First-principles data

With DFT (LDA), we obtain for V<sub>9</sub>Zn<sub>2</sub>Si<sub>16</sub> [#5] (middle pair) a D(E) averaged from about 0.4 eV below to about 0.4 eV above E<sub>F</sub> of 0.439 states/eV per atom.
Calculations on Y3Ir2In4 [P-6] with r2SCAN+D3(BJ)-ATM yield a ΔH<sub>f</sub> of -0.8 eV/atom.